Computed values

Crystal  System  Functional  Remark  Thermochemical threshold energy at 0 K [eV]
gas-phase dissociative attachment (e + CHF=CH → H + C₂HF⁻)  parent molecule: 2-fluorovinyl radical  PBE0-D3(BJ)//ωB97X-D3(BJ)  not checked against measurements  2.34
the gas-phase dissociative ionization e⁻ + ZnH(NH2) → Zn(NH2)⁺ + H + 2 e⁻  -  B2GP-PLYP-D3(BJ)//ωB97X-D3(BJ)  not checked against measurements  11.34
the gas-phase ion-pair formation e⁻ + SiMe3(Me-amd) → SiMe3⁺ + Me-amd⁻ + e⁻  Me-amd: N,N'-dimethylacetamidinato  B2GP-PLYP-D3(BJ)//ωB97X-D3(BJ)  not checked against measurements  8.58
gas-phase ion-pair formation e⁻ + GeCp(OH) → Ge(OH)⁺ + Cp⁻ + e⁻  -  ωB97M-V//ωB97X-D3(BJ)  not checked against measurements  7.76